Computed values

cleavage of the Ga–As bond by HCl in water for the Ga(OH)2(H2O)-AsH2 cluster model of GaAs, 3 further explicit waters, etchant at 1 mol/L, its parts already together, a path on which the metal first binds the new group; LC-ωPBE-D3(BJ)/SMD//B3LYP-D4 (remark: this method missed its lab check; the change with temperature is unreliable; the metal has fewer neighbors than in many solids, so may react far more easily than its film; the metal may hold too few waters; ωB97M-V's barriers on metals are below measured ones); lg(k/s⁻¹) per bond from Eyring theory at 80 °C and c(preassociated etchant) = 1 mol/L 2.6
wurtzite AlN [P6_3mc], point defect Os_{Al}, charge -1, spin 1, about C3v symmetry, nucleus: N with 4 Al at 1.88 to 1.90 Å, 3.61 Å from the atom with the most spin, mean of 3 alike; HSE06; isotropic ¹⁴N hfcc 1.15 MHz; nitrogen-14 anisotropic hyperfine parameter (A∥ − a)/2 0.23 MHz; ¹⁴N NQCC -0.11 MHz; asymmetry parameter η 0.08; local spin population from Voronoi analysis 0.011 electrons; local s-channel spin population (PAW-sphere projection) 0.001 electrons
cubic TiN [Fm-3m], (100) cleavage through a layer of substitutional Fe on Ti sites, 2.79 Fe per nm² or 1 per 4 primitive cells of the plane, neutral cell, cut between atomic planes 2.12 Å apart, with Ti and N outermost on both sides; r2SCAN; largest local moment μ_max for a cleavage gap opened by 0.25 Å without relaxation 3.42 Bohr magnetons; largest local moment μ_max for a cleavage gap opened by 0.38 Å without relaxation 3.42 Bohr magnetons; largest local moment μ_max for a cleavage gap opened by 0.45 Å without relaxation 3.42 Bohr magnetons; largest local moment μ_max for a cleavage gap opened by 0.65 Å without relaxation 3.41 Bohr magnetons; largest local moment μ_max for a cleavage gap opened by 0.9 Å without relaxation 3.39 Bohr magnetons; largest local moment μ_max for a cleavage gap opened by 1.4 Å without relaxation 3.38 Bohr magnetons
a-In–Ga–Zn–O with cation ratio In:Ga:Zn = 3:1:2, O atom (bonded to 1 Ga and 2 Zn; 3.49 Å from the defect) at interstitial H (charge -1; as H on metal; nearest metals Ga at 1.7 Å, In at 1.9 Å, In at 2.3 Å, Zn at 3.2 Å and Ga at 3.5 Å); HSE06 on r2SCAN geometries (remark: such values missed their lab check; a learned potential made the glass; usually not the lowest form at this charge); nuclear quadrupole coupling constant C_Q of ¹⁷O 4.41 MHz
bare 4H-SiC(11-20), surface Si atom (bonded to 3 C, and to O of the adsorbate; 0.1 Å below the adsorbate-free surface's top heavy atom) beside intact adsorbed acetylacetone (enol), coverage 0.93 per nm²; HSE06 ΔSCF on r2SCAN+rVV10 geometries (remark: at best metastable, as a reacted form is lower); Si 2p3/2 binding energy (referenced to the vacuum level of the adsorbate-free surface, calibrated to one measured line) 105.53 eV; silicon 2p3/2 core-electron binding energy shift (ΔCEBE) from the same level in the substrate -0.04 eV
tetragonal ordered AlSb0.5As0.5 [P-4m2], point defect Pb_{Al}, an ordered alloy, in the growth that favours it most, with chemical potentials relative to the elements of -0.07 eV for Pb and -0.48 eV for Al; r2SCAN+rVV10 with HSE06 band edges (remark: not checked against measurements); formation energy at the VBM for charge state +1 0.36 eV; formation energy at the VBM for charge state 0 1.37 eV; formation energy at the VBM for charge state -1 2.72 eV; formation energy for E_F in the middle of the band gap 1.02 eV
Ge dangling bond with three Ge back-bonds in the near-interface region of Ge(001) covered by Al2O3, 0.6 Å into the Ge from interface 2, the lower (001) face of Ge against Al2O3, total charge 0, reaction: among the atoms of Ge• + HCl, a step that breaks O-Al, Al-Cl, O-H and Al-Cl and forms Ge-Cl, Ge-H and Al-O; LC-ωPBE (remark: one path at one site in one model; a more direct path may be much lower; not checked against measurements); E_TS relative to neutral DB + HCl(g) 1.62 eV
interstitial O near the a-Al2O3/a-InGa3Zn2O8 interface, 2.4 Å into the amorphous Al2O3 from interface 1, bonded to 3 Al + 1 O at charge 0, bonded to 4 Al at charge -2; HSE06 (remark: one site in one model; a metastable level; this method missed its lab check; includes rebonding); mass-weighted structural difference between the equilibrium geometries in charge states 0 and -1 13.0 amu^½ Å
hydroxylated m-HfO2(-111) with 2.3 terminal and 2.3 bridging OH groups per nm², band of the antisymmetric Hf-O stretch of O bonded to two Hf (one mode per cell) at the reacting site after the step O-H* + Hf(OMe)4 → O-Hf(OMe)3* + MeOH, 1.3 nm² cell; r2SCAN+rVV10 (remark: not checked against measurements; the product may have lower forms); infrared intensity I_⊥ (per cell, field perpendicular to the surface plane) 77 km/mol
cubic Ta [Im-3m], Ta-site W at an edge dislocation with b ∥ ⟨100⟩, Burgers vector ⟨100⟩, line along ⟨011⟩, glide plane (011), one defect per 9.3 Å of line; r2SCAN on PBEsol geometries (remark: this method missed its lab check); dislocation binding energy E_b (E_b > 0 means attraction) 0.14 eV
Sc at the (310)[001] Σ5 STGB of bcc Mo, substituting for Mo, 1.27 solute atoms per nm²; LAK + Landauer transport (remark: the same calculation in r2SCAN missed its lab check on pure metals' clean boundaries; may not be converged); ΔRA relative to the clean boundary 0.139 fΩ m²; resistance-area product 0.842 fΩ m²; mean electron reflectivity 49.9 %; G/A (Landauer) 0.5926 ×10¹⁵ S/m²
Hf(CH3O)2Cl2 + CH3OH → Hf(CH3O)3Cl + HCl (gas-phase protonolysis); transition-state theory with Eckart tunneling on r2SCAN-D4//ωB97X-D3(BJ) (remark: the same calculation in ωB97M-V missed its lab check on rates); log10 of the bimolecular rate constant in cm³/(molecule·s) at 100 °C (high-pressure limit) -15.5; log10 of the bimolecular rate constant in cm³/(molecule·s) at 200 °C (high-pressure limit) -15.3; log10 of the bimolecular rate constant in cm³/(molecule·s) at 300 °C (high-pressure limit) -15.1; log10 of the bimolecular rate constant in cm³/(molecule·s) at 400 °C (high-pressure limit) -15.0